At the r2SCAN+D3(BJ) level, a neutral Y vacancy (site 2 of 3) in Y6ScAlN8 in R-3m (48-atom cell) (remark: doubtful: the moment doesn't fit the electron count, so bands are partly filled on this k-mesh) shows a net magnetic moment of the simulation cell (spin only) of 2.373 μ_B and a largest on-site spin moment of 0.310 μ_B.
At the r2SCAN level, a neutral He_i center in CaZn in Cmcm (calculated in a cell of 24 atoms) shows an electronic density of states near the Fermi level (within about 0.4 eV) of 0.696 states/eV per atom.
At the LDA level, a Ni_Cu center in theta-CuGa2 (site fraction 1/8) shows an electronic density of states near the Fermi level (within about 0.4 eV) of 0.276 states/eV per atom.
At the PBEsol level, a Cd_Gd center (site 2 of 2) in bixbyite gadolinium(III) oxide (site fraction 1/16) shows a net magnetic moment of the simulation cell (spin only) of 104 μ_B and a largest on-site spin moment of 6.835 μ_B.
At the r2SCAN+rVV10 level, Sb substituting for S in Ba3SSe2 in C2/c (1 in 6) shows a net magnetic moment of the simulation cell (spin only) of 1 μ_B and a largest on-site spin moment of 0.579 μ_B.
At the SCAN level, a neutral v_H center in SrH4O2I2 in C2/m (27-site supercell, all Δμ = 0 relative to the elemental phases) (remark: doubtful: it includes the strain energy of another functional's geometry) shows a defect formation energy of 2.7 eV.
According to PBEsol, a vanadium atom occupying a Cd lattice site in Cd2GeAs4 in Pnma (site fraction 1/8) has a substitution energy of 0.7 eV.
At the r2SCAN+rVV10 level, an As_Se center in Ag2CdSiS3Se in Cm (site fraction 1/4) shows a net magnetic moment of the simulation cell (spin only) of 1 μ_B and a largest on-site spin moment of 0.267 μ_B.